DFT results

formula & space group & case & method & remark & result \\
\hline
bixbyite In2O3 & Ia-3 & Al on In's site, on the In site with 6 O neighbours at a mean 2.18 Å, net spin 1 μB at charge +1 and 0 μB at charge 0, in a metastable form at charge +1 & DD-r2SCAN & the host also self-traps holes; such values missed their lab check & E_opt (vertical), hole photoionization to the valence band from charge +1 2.22 eV \\
conversion of adsorbed Ni(tmeda)Cl2 and adsorbed AlCl3 to adsorbed Ni(tmeda)Cl and adsorbed AlCl4 on the Al/Ni termination of NiAl(110) & - & tmeda: tetramethylethylenediamine & RPBE//rev-vdW-DF2 & the path may rise further; a lower minimum lies just before the saddle; only an estimate, as no saddle converged; further bonds break past the saddle & activation barrier with respect to the separately adsorbed reactants 0.82 eV \\